Calculated properties

| Crystal | Symmetry | System | Theory | Remark | Result | experiment |
|---|---|---|---|---|---|---|
| PbHfSi4N8 | #160 | - | LDA | doubtful: it includes the strain energy of another functional's geometry | enthalpy of formation -1.0 eV atom⁻¹ | - |
| NbTiO4(100) slab | #65 | d_slab = 9.9 Å | MACE-MPA-0 (machine-learned potential) | - | surface energy per unit area 0.6 J/m² | - |
| TaSiC2 | #186 | P_{C} (next to 3 Si and 1 Ta), site fraction 1/16 | RPBE | doubtful: it includes the strain energy of another functional's geometry | substitutional energy 0.0 eV | - |
| ZnLi6Cl8 | #225 | V_{Cl} (q = 0) (6-fold site), periodic cell with 30 atoms | PBE | - | mean outward NN displacement Δr around the defect -0.011 Å; maximum change in position of a host atom 0.020 Å | - |
| Au3NaK2Sb2 | #166 | - | PBE | - | V/N 30 Å3/atom | - |
| wurtzite gallium arsenide(10-10) slab | - | d_slab = 14.1 Å | HSE06@PBE | - | ionisation energy 5.2 eV | GaAs (F-43m): ionisation energy 5.4 eV (clean surface prepared in UHV, approximate) |
| GeSi5 | #44 | As_{Si} (next to 4 Si), doped with 10% arsenic | PBEsol | - | a 3.888 Å; b 11.57 Å; unit-cell edge length c 5.506 Å; doped-site bond distance d_avg, averaged over the 4 nearest neighbours 2.432 Å; change in average atomic volume 0.424 % | - |
| marcasite FeTe2 | Pnnm | (001) surface, 9.7 Å film | r²SCAN | doubtful | EA 4.8 eV | - |
| RuNiSi4 | P4/mmm | - | MACE-MPA-0 (machine-learned potential) | doubtful: it relaxed to a cell whose proportions differ from the given one's by over 8% | K0 168 GPa | - |
| Sn2SSeTe2 | P3m1 | I substituting for Te (site 1 of 2), 1 in 8 | PBE+D3(BJ) | - | substitutional energy -0.8 eV | - |
| ordered Si0.5Ge0.5 | #38 | Al_{Si} (next to 4 Ge), 12.5% Al doping, in-plane biaxial strain of -1.2%, (100) orientation (pseudocubic {110}) | PBE | - | a 4.029 Å; b 7.839 Å; unit-cell edge length c 11.08 Å; doped-site bond distance d_avg, averaged over the 4 nearest neighbours 2.439 Å; change in average atomic volume 0.813 % | - |
| ordered Hf0.5Ti0.5Si2 | #13 | Ta_{Ti}, site fraction 1/4 | PBE | - | substitutional energy 0.1 eV | - |